Computed values

ordered SnS₁.₇₅Se₀.₂₅ (R3m) by MACE-MPA-0+D3(BJ) (machine-learned potential) => lowest Γ-point phonon frequency excluding acoustic modes (imaginary reported as negative) 54.45 cm^-1
intermetallic WTaRh₃Al₇ (P312) by PET-OMAD-S (machine-learned potential) => formation enthalpy -0.38 eV/atom